Relaxed structures from a DFT study of P substituting for Cu at the Σ5 (210)[001] symmetric tilt grain boundary in fcc Cu; one P atom per 0.14 nm² of boundary, pulled along its normal at 0 K with the lateral lattice held, 30-site bicrystal 3.6 Å across at its narrowest with boundaries 12 Å apart

They can include metastable forms, forms that only their symmetry keeps from distorting, and reference structures, such as a clean host or a free molecule. Many lattices were held, and may come from another functional. Learned potentials proposed many of the starting structures, and made any amorphous part.

A periodic cell (28 Cu and 2 P atoms), relaxed in RPBE with the lattice held, which leaves a tensile stress of 10.7 GPa along z:
30
Lattice="3.6801 0 0 -1.84 4.1144 0 0 0 28.2647" pbc="T T T"
Cu -0.928 3.142 0.207
Cu 0.911 1.608 1.358
Cu 0.911 4.081 2.125
Cu -0.929 2.472 3.007
Cu 0.912 0.83 3.912
Cu 0.913 3.324 4.821
Cu 2.752 1.7 5.683
Cu 0.912 0.073 6.572
Cu 0.913 2.556 7.489
Cu 2.752 0.932 8.353
Cu -0.928 3.421 9.229
Cu 0.912 1.812 10.137
Cu 2.753 0.181 11.027
Cu -0.927 2.67 12.083
P 0.915 1.009 12.563
Cu 2.776 0.967 14.337
Cu 0.937 2.498 15.49
Cu 0.938 0.025 16.257
Cu 2.777 1.635 17.139
Cu 0.936 3.277 18.044
Cu 0.936 0.784 18.953
Cu -0.904 2.408 19.815
Cu 0.936 4.034 20.703
Cu 0.935 1.552 21.62
Cu -0.904 3.177 22.485
Cu 2.775 0.688 23.361
Cu 0.936 2.297 24.268
Cu -0.904 3.928 25.158
Cu 2.775 1.44 26.215
P 0.933 3.1 26.694
